formula & case & functional & remark & vacuum work function [eV] \\
\hline
NbW$_2$S$_6$ & 2D sheet, -1% in-plane biaxial strain & PBEsol & - & 5.8 \\
Sn2VSe6 & sheet, +1.5% biaxial strain in its plane & r²SCAN & - & 6.0 \\
VSn$_3$S$_8$ & 2D sheet, +3% in-plane biaxial strain & PBE & doubtful: the cells may be in different spin or electronic states, so their differences needn't come from the stated change & 6.4 \\
Zr$_2$Sn$_2$Te$_3$Se$_5$ & 2D sheet & r²SCAN & doubtful & 5.7 \\
zirconium pentatelluride (ZrTe$_5$) & 2D sheet, +2.25% in-plane biaxial strain & PBEsol & - & 4.6 \\
niobium dioxide (NbO$_2$) & 2D sheet, uniaxially strained by -1.6% along a shortest lattice vector & PBEsol & doubtful: the cells may differ in a second way, such as a distortion that only some of them made, so their differences needn't come from the stated change & 7.0 \\
HfSTe & 2D sheet, +0.5% in-plane biaxial strain & MS2 & doubtful & 4.7 \\
TiSnS$_4$ & 2D sheet & LDA & doubtful & 6.6 \\
Sr$_2$CuO$_2$I$_2$ & 2D sheet, -1% in-plane biaxial strain & PBE+D3(BJ) & - & 5.9 \\
CoPd$_5$Br$_2$ & 2D sheet & HSE06 & doubtful: this k-mesh is coarse for a metal & 5.4 \\
NbWS$_4$ & 2D sheet, +2% in-plane biaxial strain & PBEsol & - & 6.0 \\
Pt$_3$Te$_2$ & 2D sheet, +2% in-plane biaxial strain & rSCAN & - & 4.3 \\
CuI2 & sheet & PBE & - & 5.5 \\
TaWSe$_4$ & 2D sheet & PBE & - & 5.3 \\
MoSnS$_2$Se$_2$ & 2D sheet & LDA & - & 5.5 \\
NbSTe & 2D sheet & PBE & doubtful & 4.9 \\
NbSSe & 2D sheet, +0.5% in-plane biaxial strain & PBE & doubtful & 5.9 \\
PdNb$_2$Te$_6$ & 2D sheet & LDA & - & 5.0 \\
NbW$_2$S$_5$Se & 2D sheet & PBEsol & doubtful & 5.7 \\
FeS & sheet & LDA & - & 5.0 \\
indium antimonide (InSb) & 2D sheet & LDA & - & 4.6 \\
GaSbTe$_2$Se & 2D sheet & r²SCAN & doubtful & 5.4 \\
HfSnS2Te2 & sheet, +3% uniaxial strain in its plane, at right angles to a shortest lattice vector & PBE & doubtful & 5.3 \\
tungsten disulfide (WS$_2$) & 2D sheet & rev-vdW-DF2 & - & 5.8 \\
VW$_2$S$_3$Se$_3$ & 2D sheet, fixed NbW$_2$S$_3$Se$_3$ cell & PBEsol & doubtful & 5.5 \\
VSn$_2$S$_6$ & 2D sheet, +2% in-plane biaxial strain & PBEsol & doubtful & 6.0 \\
NbSe2 & sheet, +2.4% uniaxial strain in its plane, at right angles to a shortest lattice vector & PBEsol & - & 5.6 \\
WVS4 & sheet, -1.5% biaxial strain in its plane & PBE & - & 5.8 \\